DFT results

formula; symmetry; system; theory; mean initial-state EB(Pt 4f7/2) [eV]; range of initial-state Pt 4f7/2 binding energies across sites [eV]
scandium hafnium platinum germanide ScHf7Pt8Ge8; F-43m, cubic; element: Pt; r2SCAN, initial state alone; 71.34; 0.12